DFT results

PET-OMat-S (machine-learned potential) gives Co₂PtNiSi₂ (P4̄m2) a Hill-averaged shear modulus GH of 71.15 GPa, a Young's modulus (Voigt–Reuss–Hill average) of 189.3 GPa, an elastic stiffness c11 of 276.4 GPa, an elastic stiffness c12 of 165.1 GPa, an elastic stiffness c13 of 116.1 GPa and an elastic stiffness c33 of 330.8 GPa.
PET-OMat-S (machine-learned potential) gives Y2BiSe (Fd-3m) a Hill-averaged shear modulus GH of 32.04 GPa, a Young's modulus (Voigt–Reuss–Hill average) of 82.34 GPa, an elastic stiffness c11 of 150.0 GPa, an elastic stiffness c12 of 20.71 GPa, an elastic stiffness c44 of 19.19 GPa and a Hill-averaged Poisson ratio of 0.285.
SevenNet-l3i5 (machine-learned potential) gives Au2Al2GeO6 (C2/m) a Hill-averaged shear modulus GH of 53.40 GPa, a Young's modulus (Voigt–Reuss–Hill average) of 141.6 GPa, a Hill-averaged Poisson ratio of 0.326, a polycrystalline longitudinal elastic wave velocity vl of 5.261 km s⁻¹, an aggregate shear-wave velocity VS of 2.673 km s⁻¹ and a Debye temperature from elastic wave velocities of 384.8 K.
EAM (force field) gives Ag₈Al (C2/m) a Hill-averaged shear modulus GH of 29.81 GPa, a Young's modulus (Voigt–Reuss–Hill average) of 81.34 GPa, a Hill-averaged Poisson ratio of 0.364, a polycrystalline longitudinal elastic wave velocity vl of 3.802 km s⁻¹, an aggregate shear-wave velocity VS of 1.756 km s⁻¹ and a Debye temperature from elastic wave velocities of 229.1 K.
MACE-MPA-0 (machine-learned potential) gives Ca₂RuTaO₆ (C2/m) a Hill-averaged shear modulus GH of 56.64 GPa, a Young's modulus (Voigt–Reuss–Hill average) of 152.9 GPa, a Hill-averaged Poisson ratio of 0.350, a polycrystalline longitudinal elastic wave velocity vl of 6.291 km s⁻¹, an aggregate shear-wave velocity VS of 3.022 km s⁻¹ and a Debye temperature from elastic wave velocities of 438.6 K.
GGA-PBEsol predicts that In4GaSb4As (I-4m2) has a Hill-averaged shear modulus GH of 22.38 GPa, a Young's modulus (Voigt–Reuss–Hill average) of 57.81 GPa, an elastic stiffness c11 of 79.80 GPa, an elastic stiffness c12 of 23.15 GPa, an elastic stiffness c13 of 36.14 GPa and an elastic stiffness c33 of 65.54 GPa.
MACE-MPA-0 (machine-learned potential) gives Ca₃GeSe₄ (P4/mmm) (in the Ca₃SnSe₄ lattice) a Hill-averaged shear modulus GH of 29.24 GPa, a Young's modulus (Voigt–Reuss–Hill average) of 71.17 GPa, an elastic stiffness c11 of 84.26 GPa, an elastic stiffness c12 of 31.27 GPa, an elastic stiffness c13 of 16.24 GPa and an elastic stiffness c33 of 82.77 GPa.
PET-OMat-S (machine-learned potential) gives Li2MgSiTe4 (I-4) a Hill-averaged shear modulus GH of 11.50 GPa, a Young's modulus (Voigt–Reuss–Hill average) of 29.99 GPa, an elastic stiffness c11 of 35.64 GPa, an elastic stiffness c12 of 18.59 GPa, an elastic stiffness c13 of 21.53 GPa and an elastic stiffness c33 of 35.52 GPa.
GGA-PBEsol gives LiVPtZn (F4̄3m) a Hill-averaged shear modulus GH of 71.53 GPa, a Young's modulus (Voigt–Reuss–Hill average) of 186.5 GPa, an elastic stiffness c11 of 201.3 GPa, an elastic stiffness c12 of 136.5 GPa, an elastic stiffness c44 of 120.6 GPa and a Hill-averaged Poisson ratio of 0.303.
PET-OMat-S (machine-learned potential) gives GaAl₂Bi₃ (P3m1) (in the GaAl₂Sb₃ lattice) a Hill-averaged shear modulus GH of 20.22 GPa, a Young's modulus (Voigt–Reuss–Hill average) of 54.57 GPa, an elastic stiffness c11 of 93.04 GPa, an elastic stiffness c12 of 47.12 GPa, an elastic stiffness c13 of 41.36 GPa and an elastic stiffness c33 of 98.16 GPa.
GGA-PBEsol predicts that Ba₅Sn (P4/mmm) (in the Ba₅Ga lattice) has a Hill-averaged shear modulus GH of 7.54 GPa, a Young's modulus (Voigt–Reuss–Hill average) of 18.67 GPa, an elastic stiffness c11 of 25.20 GPa, an elastic stiffness c12 of 2.44 GPa, an elastic stiffness c13 of 9.17 GPa and an elastic stiffness c33 of 15.39 GPa.
PET-MAD-S 1.6 (machine-learned potential) gives Mg₅Ag₆Al (Immm) a Hill-averaged shear modulus GH of 32.06 GPa, a Young's modulus (Voigt–Reuss–Hill average) of 83.65 GPa, a Hill-averaged Poisson ratio of 0.305, a polycrystalline longitudinal elastic wave velocity vl of 4.270 km s⁻¹, an aggregate shear-wave velocity VS of 2.263 km s⁻¹ and a Debye temperature from elastic wave velocities of 289.6 K.
PET-OMat-S (machine-learned potential) gives ZrGe₂ (P6₂22) a Hill-averaged shear modulus GH of 66.34 GPa, a Young's modulus (Voigt–Reuss–Hill average) of 164.2 GPa, an elastic stiffness c11 of 187.8 GPa, an elastic stiffness c12 of 31.04 GPa, an elastic stiffness c13 of 66.56 GPa and an elastic stiffness c33 of 259.2 GPa.
CHGNet 0.3.0 (machine-learned potential) predicts that rock-salt InN (Fm-3m) (on the lattice of HfN) has a Hill-averaged shear modulus GH of 61.34 GPa, a Young's modulus (Voigt–Reuss–Hill average) of 173.4 GPa, an elastic stiffness c11 of 461.5 GPa, an elastic stiffness c12 of 268.3 GPa, an elastic stiffness c44 of 44.88 GPa and a Hill-averaged Poisson ratio of 0.413.
Stillinger-Weber (force field) gives ordered Cd₀.₂Zn₀.₈S₀.₄Te₀.₆ (Cm) a Hill-averaged shear modulus GH of 29.92 GPa, a Young's modulus (Voigt–Reuss–Hill average) of 79.09 GPa, a Hill-averaged Poisson ratio of 0.322, a polycrystalline longitudinal elastic wave velocity vl of 4.639 km s⁻¹, an aggregate shear-wave velocity VS of 2.379 km s⁻¹ and a Debye temperature from elastic wave velocities of 268.6 K.
PET-OMat-S (machine-learned potential) predicts that ordered Mg₀.₂₅Cd₀.₇₅Se₀.₂₅Te₀.₇₅ (P3m1) has a Hill-averaged shear modulus GH of 13.05 GPa, a Young's modulus (Voigt–Reuss–Hill average) of 34.96 GPa, an elastic stiffness c11 of 54.65 GPa, an elastic stiffness c12 of 29.53 GPa, an elastic stiffness c13 of 24.08 GPa and an elastic stiffness c33 of 61.26 GPa.